DFT results

At the HSE06 level, a vacancy of O next to a vacancy of O in wurtzite BeO in P63mc (remark: v_O–v_O(-4) may not be converged) shows a transition level above valence band (-2/-4) of 8.69 eV and a transition level below conduction band (-2/-4) of 0.89 eV. According to HSE06, a Cl atom occupying an O lattice site in CaZnO2 in Pna21 (Wyck. 4a, frac. coords. 0.1 0.14 0.45) has a transition level above valence band (+1/0) of 3.77 eV and a transition level below conduction band (+1/0) of 0.07 eV. According to DD-RSH-CAM, a native Ba interstitial in ordered Ba1.5Ca0.5Si in Ibam (remark: further charges may be stable) has a transition level above valence band (+2/+1) of 0.23 eV, a transition level below conduction band (+2/+1) of 0.00 eV, a transition level above valence band (+1/0) of 0.23 eV and a transition level below conduction band (+1/0) of 0.00 eV. According to HSE06, P on Si's site next to a vacancy of Si in diamond cubic Si in Fd-3m has a transition level above valence band (+1/0) of 0.18 eV, a transition level below conduction band (+1/0) of 0.97 eV, a transition level above valence band (0/-1) of 0.78 eV and a transition level below conduction band (0/-1) of 0.36 eV. According to HSE06, a H interstitial defect in ZnIn2TeSe3 in P1 has a transition level above valence band (+1/-1) of 1.48 eV and a transition level below conduction band (+1/-1) of 0.18 eV. At the HSE06 level, C on O's site next to Mg on Hf's site in monoclinic HfO2 in P21/c shows a transition level above valence band (-2/-4) of 3.90 eV and a transition level below conduction band (-2/-4) of 1.78 eV. According to r2SCAN with HSE06 band edges, Cr on Al's site in Ba2Al2O5 in Imma (site 4e at 0 0.25 0.07) (remark: The perfect crystal gains by a distortion that a defect or a carrier set off in another calculation, so it is probably unstable at 0 K, and these numbers are for the undistorted form) has a transition level above valence band (+3/+2) of 0.26 eV, a transition level below conduction band (+3/+2) of 3.90 eV, a transition level above valence band (+2/+1) of 1.49 eV, a transition level below conduction band (+2/+1) of 2.67 eV, a transition level above valence band (+1/0) of 2.28 eV and a transition level below conduction band (+1/0) of 1.89 eV. At the DD-RSH-CAM level, a Mg atom occupying an In lattice site in ordered In0.2Al0.8Sb in Imm2 shows a transition level above valence band (0/-1) of 0.03 eV and a transition level below conduction band (0/-1) of 1.59 eV. According to HSE06, Hf on Al's site next to Si on Al's site in α-Al2O3 in R-3c (remark: Hf_Al–Si_Al(-4) can rearrange into a lower defect; some electrons of Hf_Al–Si_Al(-4) may be the host's own) has a transition level above valence band (-2/-4) of 7.84 eV and a transition level below conduction band (-2/-4) of 0.27 eV. According to r2SCAN with HSE06 band edges, interstitial Al in GaAl7N8 in Cm has a transition level above valence band (+3/+1) of 2.96 eV, a transition level below conduction band (+3/+1) of 2.26 eV, a transition level above valence band (+1/0) of 4.57 eV and a transition level below conduction band (+1/0) of 0.66 eV. At the r2SCAN with HSE06 band edges level, Li on Mg's site in inverse spinel MgGa2O4 in Imma (remark: further charges may be stable) shows a transition level above valence band (0/-1) of 1.55 eV and a transition level below conduction band (0/-1) of 3.00 eV. At the r2SCAN level, Ta on Zr's site next to interstitial O in monoclinic ZrO2 in P21/c (remark: Ta_Zr–O_i(-2) is lower with its parts further apart) shows a transition level above valence band (-1/-2) of 4.10 eV.